DFT results

CuAu-I ordered In₀.₅Ga₀.₅As (P4̄m2), zirconium replacing gallium (ZrGa), In and Ga in alternate (001) planes (the real alloy is mostly random), charge +1, atom: As with 1 Ga at 2.49 Å, 1 Zr at 2.60 Å and 2 In at 2.66 Å, 2.6 Å from the defect / PBEsol ΔSCF on r2SCAN geometries (remark: such values missed their lab check; one k-point can split like atoms by about 0.3 eV) / As 3d core-level shift relative to the perfect crystal: 0.08 eV
zinc-blende GaAs (F4̄3m), nitrogen-vacancy pair (NAs–VAs), charge -1, atom: As with 4 Ga at 2.43 to 2.54 Å, 3.9 Å from the defect / r2SCAN ΔSCF (remark: such values missed their lab check; one k-point can split like atoms by about 0.3 eV) / As 3d core-level shift relative to the perfect crystal: -0.43 eV / As 3d initial-state CLS vs. defect-free bulk: -0.35 eV / screening contribution to the As 3d binding-energy shift with respect to the pristine crystal: -0.08 eV
c-Si, arsenic-germanium pair (AsSi–GeSi), charge +1, atom: As with 3 Si at 2.41 to 2.42 Å and 1 Ge at 2.48 Å, part of the defect / r2SCAN ΔSCF (remark: such values missed their lab check; one k-point can split like atoms by about 0.3 eV) / As 3d core-level shift with respect to As_Si in the +1 charge state: -0.06 eV / initial-state component of the As 3d XPS chemical shift, referenced to arsenic substituting for silicon in the +1 charge state: -0.04 eV / final-state screening term in ΔE_B(As 3d) relative to As_Si(q = +1): -0.02 eV
low quartz (SiO₂), arsenic-nitrogen pair (AsSi–NO), charge 0, atom: As with 1 N at 1.66 Å and 3 O at 1.72 to 1.73 Å, part of the defect / PBEsol ΔSCF on r2SCAN geometries (remark: such values missed their lab check) / As 3d core-level shift with respect to As_Si in the +1 charge state: -2.34 eV
alpha-GaN, arsenic-boron pair (AsN–BGa), charge 0, atom: As with 1 B at 2.02 Å and 3 Ga at 2.28 Å, part of the defect / PBEsol ΔSCF on r2SCAN geometries (remark: such values missed their lab check) / As 3d core-level shift with respect to As_Ga in the +2 charge state: -4.68 eV
cubic BAs (F4̄3m), antimony replacing boron (SbB), charge 0, atom: As with 3 B at 2.04 Å, 1 Sb at 2.66 Å and 3 As at 2.83 Å, 2.7 Å from the defect / r2SCAN ΔSCF (remark: such values missed their lab check) / As 3d core-level shift relative to the perfect crystal: -1.05 eV / As 3d initial-state CLS vs. defect-free bulk: -0.54 eV / screening contribution to the As 3d binding-energy shift with respect to the pristine crystal: -0.51 eV
Al₂O₃-on-In₀.₅Ga₀.₅As heterostructure with (110) substrate orientation, As atom (bonded to 2 Ga at 2.45 to 2.49 Å and 2 In at 2.63 to 2.64 Å; 2.9 Å into the In0.5Ga0.5As from the interface) in a stack / PBEsol ΔSCF on HSE06 geometries (remark: atoms' shifts narrowly missed their lab check; one small model of the interface; the alloy is an ordered stand-in) / arsenic 3d binding energy minus its average over the interior of the In₀.₅Ga₀.₅As: 0.07 eV / arsenic 3d binding energy shift excluding final-state effects, measured from the average line inside the In₀.₅Ga₀.₅As: 0.02 eV / total minus initial-state As 3d core-level shift (both relative to the mean line inside the In₀.₅Ga₀.₅As): 0.05 eV
commensurately strained Al₀.₂₅Ga₀.₇₅As on (001) GaAs, As atom (bonded to 1 Al at 2.45 Å and 3 Ga at 2.46 Å; 7.8 Å into the Al0.25Ga0.75As from the interface) in a stack / PBEsol ΔSCF on HSE06 geometries (remark: atoms' shifts narrowly missed their lab check; one small model of the interface; the alloy is an ordered stand-in; includes this model's interface dipole) / arsenic 3d binding energy minus its average over the interior of the GaAs: -0.03 eV / arsenic 3d binding energy shift excluding final-state effects, measured from the average line inside the GaAs: -0.09 eV / total minus initial-state As 3d core-level shift (both relative to the mean line inside the GaAs): 0.06 eV
HfO₂-on-GaAs heterostructure with (110) substrate orientation, As atom (bonded to 4 Ga at 2.44 to 2.63 Å; 2.8 Å into the GaAs from the interface) in a stack / PBEsol ΔSCF on HSE06 geometries (remark: atoms' shifts narrowly missed their lab check; one small model of the interface) / arsenic 3d binding energy minus its average over the interior of the GaAs: 0.00 eV / arsenic 3d binding energy shift excluding final-state effects, measured from the average line inside the GaAs: 0.04 eV / total minus initial-state As 3d core-level shift (both relative to the mean line inside the GaAs): -0.04 eV
β-Si3N4 (P63/m), As on Si's site, charge -3, atom: As with 2 N at 1.94 to 1.95 Å and 1 Si at 2.39 Å, part of the defect / PBEsol ΔSCF on r2SCAN geometries (remark: such values missed their lab check) / As 3d core-level shift with respect to As_Si in the +1 charge state: -5.66 eV
α-Al2O3 (R-3c), As on O's site, charge -1, atom: As with 4 Al at 2.13 to 2.21 Å, part of the defect / PBEsol ΔSCF on r2SCAN geometries (remark: such values missed their lab check) / As 3d core-level shift with respect to As_Al in the +2 charge state: -8.32 eV
rutile GeO2 (P42/mnm), As on Ge's site next to F on O's site, charge 0, atom: As with 5 O at 1.85 to 2.12 Å and 1 F at 2.31 Å, part of the defect / r2SCAN ΔSCF (remark: such values missed their lab check) / As 3d core-level shift with respect to As_Ge in the +1 charge state: -2.28 eV / initial-state component of the As 3d XPS chemical shift, referenced to arsenic substituting for germanium in the +1 charge state: -2.74 eV / final-state screening term in ΔE_B(As 3d) relative to As_Ge(q = +1): 0.46 eV
diamond-cubic Ge (Fd-3m), As on Ge's site next to Ga on Ge's site, at the measured lattice, charge 0, atom: As with 3 Ge at 2.48 Å and 1 Ga at 2.50 Å, part of the defect / HSE06 ΔSCF on r2SCAN geometries (remark: such values missed their lab check; one k-point can split like atoms by about 0.3 eV) / As 3d core-level shift with respect to As_Ge in the +1 charge state: -0.48 eV